Formula  Symmetry  Functional  Energy of formation [eV per atom]
Hf-W compound Hf3W  Immm, #71  r2SCAN  0.10
cubic perovskite SrTaO3  -  PBEsol  -2.98